When CaCu16Hg7Ge8S32 (space group Cm) (no spin) is calculated with r2SCANh, the theoretical bandgap energy is 1.14 eV. We ran r2SCAN meta-GGA on orthorhombic Hf2TiN (space group C222_1) and found that its bulk modulus B_0 is 162 GPa. We ran r2SCAN, against HSE06's band edges on Ga on Ge's site in Ag2GeS3 (space group Cmc21) and found that its donor ionization energy is 1.58 eV, its deepest defect level measured from the nearest band edge is 0.19 eV, its acceptor charge transition level referenced to the VBM is 0.19 eV, its classical carrier capture barrier ΔE_b is 5.94 eV and its acceptor-related emission peak energy is 1.37 eV. We ran r2SCAN meta-GGA on orthorhombic Ba5Bi3O11 (space group Amm2) and found that its V/N is 18.5 Å³/atom. We ran the study of a defect (r2SCAN, against HSE06's band edges) on an interstitial Ni atom in tetragonal zinc carbodiimide (space group I-42d) and found that its E_f(defect) at E_F = (E_V + E_C)/2 for the most favorable chemical potentials is 3.39 eV and its interstitial E_f at E_F = E_g/2 (elemental chemical potential) is 2.30 eV. When tetragonal LiCuAl2Te4 (space group I-4) is calculated with r2SCAN meta-GGA, the V/N is 28.5 Å³/atom. When the (11-20) facet of trigonal KNaTeO3 (space group P-3) is calculated with r2SCAN meta-GGA, the surface formation energy is 0.30 J/m². We ran r2SCAN meta-GGA on the (201) facet of orthorhombic LaNi2Cu2Al (space group Cmmm) (nonmagnetic calculation) and found that its work function is 3.46 eV. We ran r2SCAN+rVV10 on InSnS3 (space group P-31m) and found that its V/N is 24.6 Å³/atom. We ran r2SCAN meta-GGA on monoclinic MgZn2Se3 (space group Cc) and found that its E_form is -1.05 eV/atom. We ran r2SCAN meta-GGA on Sr2Cu5Al5 (space group Cmmm) and found that its square root of the Fermi-surface average of v_F² is 6.33 10⁵ m/s, its unscreened plasma frequency along a is 4.76 eV, its plasma frequency along the b axis is 4.39 eV and its plasma frequency for light polarized along c is 5.27 eV. When the (110) facet of antifluorite rubidium(I) oxide (space group Fm-3m) is calculated with r2SCAN meta-GGA, the surface formation energy is 0.28 J/m².